Simulation summary

Cu3NiPt4 (P4/mmm), +3% uniaxial strain along [100] | r2SCAN | volume 13.5 Å^3/atom
CdTa2 (I4/mmm) | MS-B86bl | volume 18.8 Å^3/atom
TiMg2SiN4 (Pmn21), +0.5% biaxial strain in the (001) plane | HSE06 | maximum first-shell bond length around magnesium 2.126 Å | out-of-plane strain ε_⊥ for the (001) orientation -0.511 %
NbCs3O4 (I-42m) | HSE06 | volume 27.8 Å^3/atom
RhPdNi2Si2 (P4mm) | SCAN | near-Fermi-level density of states (DOS, window half-width ≈ 0.2 eV) 0.325 states/eV per atom
CdAl2O4 (P21/m) | AM05 (remark: doubtful) | m_h* (harmonic average over directions) 0.921 m0
Mg4SSe3 (Amm2), +3.6% biaxial strain in the (001) plane | DD-r2SCANH | calculated direct band gap 4.279 eV
Zr4N2O5 (I4cm), -1% biaxial strain in the (110) plane | r2SCAN | low-frequency dielectric constant 25.7